First-principles data

r2SCAN+D4 run on ZrTe2 [R-3m] finished: 633 nm reflectivity contrast between light polarizations = 29 points
DFT (r2SCAN) run on tetragonal Sr3La2O5 [I4/mmm, tetragonal] finished: 633 nm reflectivity contrast between light polarizations = 4 points, average interband ε2 from 800 to 2500 nm = 8.0, spectrally averaged (700–1350 nm) volume-normalised absorption of a small nanosphere in water = 24.2 μm² per μm³, spectrally averaged (400–700 nm) volume-normalised absorption of a small nanosphere in water = 21.8 μm² per μm³
DFT (r2SCAN) run on triclinic Ba8Bi6O21 [P-1, triclinic] finished: 633 nm reflectivity contrast between light polarizations = 4 points, average interband ε2 from 800 to 2500 nm = 2.5, spectrally averaged (700–1350 nm) volume-normalised absorption of a small nanosphere in water = 5.1 μm² per μm³, spectrally averaged (400–700 nm) volume-normalised absorption of a small nanosphere in water = 10.1 μm² per μm³
r2SCAN+rVV10 run on tetragonal Na3W2O7 [P42/mnm, tetragonal] finished: 633 nm reflectivity contrast between light polarizations = 14 points
DFT (r2SCAN) run on perovskite SrVO3 finished: 633 nm reflectivity contrast between light polarizations = 0 points
DFT (r2SCAN) run on half-Heusler MnPtSb finished: 633 nm reflectivity contrast between light polarizations = 0 points
r2SCAN+rVV10 run on rhombohedral Li17Mg5Pd7Ge7Te4 [R3m, rhombohedral] finished: 633 nm reflectivity contrast between light polarizations = 0 points, red-green coordinate a* minus yellow-blue coordinate b* = 34
r2SCAN+rVV10 run on rhombohedral Ca2CuTa3N6 [R-3m, rhombohedral] finished: 633 nm reflectivity contrast between light polarizations = 4 points